DFT results

At the PBEsol level, NaYSeTe [R3m] shows an electron effective mass of 0.45 electron masses.
According to rSCAN, ordered Mg0.75Zn0.25O [No. 44] (-1% uniaxial strain parallel to [100]) has an electron effective mass of 0.33 electron masses.
According to PBE, CdHgZn2Te4 [Cm] (+3% uniaxial strain along [010]) (remark: doubtful: the gap is so narrow that the bands may be inverted) has an electron effective mass of 0.03 electron masses.
According to PBEsol, Zr2N2O [No. 139] (remark: doubtful) has an electron effective mass of 0.32 electron masses.
According to mBJ, In2AlGaSe6 [P1] (on the lattice of In2AlGaS6) has an electron effective mass of 0.23 electron masses.
At the PBEsol level, MgHgIn4S8 [F-43m] (+1.5% biaxial strain in the (110) plane) shows an electron effective mass of 0.09 electron masses.
According to r²SCAN+D4, CsLuC2O6 [C2/c] (+2% uniaxial strain along [100], other dimensions held) has an electron effective mass of 1.06 electron masses.
At the PBE level, GeSiN2O [No. 8] (uniaxially strained by -1.5% along [100], zero transverse strain) shows an electron effective mass of 0.45 electron masses.
According to r2SCAN, ThGeO4 [No. 88] (+1.5% equibiaxial strain in (001), other strain components zero) has an electron effective mass of 0.64 electron masses.
According to PBE+D3(BJ), ordered AlAs0.5Sb0.5 [No. 160] has an electron effective mass of 0.11 electron masses.
At the PBEsol level, Ag5Ti2F13 [No. 12] ((001) biaxial strain, ε = +1.5%) shows an electron effective mass of 0.84 electron masses.
At the PBE+D3(BJ) level, ordered AlSe0.625S0.375 [No. 8] (remark: doubtful) shows an electron effective mass of 0.49 electron masses.
According to PBE, Y2ScAlN4 [No. 160] (remark: doubtful: the gap is so narrow that the bands may be inverted) has an electron effective mass of 0.23 electron masses.
According to LDA, Mg2CdZnS4 [No. 8] has an electron effective mass of 0.19 electron masses.
At the MS2 level, CaMgTi2O6 [I-42m] (remark: doubtful) shows an electron effective mass of 1.19 electron masses.
At the GFN1-xTB (tight binding) level, ordered Mo0.75W0.25S2 [No. 44] (remark: doubtful: it relaxed to a cell whose proportions differ from the given one's by over 8%) shows an electron effective mass of 0.83 electron masses.
According to PBEsol, Al3PAsSb [Imm2] (remark: doubtful) has an electron effective mass of 0.33 electron masses.
At the PBE+D3(BJ) level, MoSeS [No. 164] shows an electron effective mass of 0.63 electron masses.
At the PBEsol level, K3TaNb2O9 [No. 8] ((001) biaxial strain, ε = +1%) shows an electron effective mass of 0.48 electron masses.
According to r2SCAN, AlTaO4 [P-4m2] (at 8 GPa) (remark: doubtful) has an electron effective mass of 0.87 electron masses.
At the r2SCAN level, B3NPAs [No. 156] shows an electron effective mass of 0.30 electron masses.
At the PBE level, Ba3AlAs3 [No. 64] shows an electron effective mass of 0.62 electron masses.
At the PBE level, ordered Hf0.5Ti0.5O2 [No. 59] (at a pressure of 15 GPa) shows an electron effective mass of 0.93 electron masses.
At the r2SCAN level, LaGe2NbO6 [No. 38] (remark: doubtful) shows an electron effective mass of 0.84 electron masses.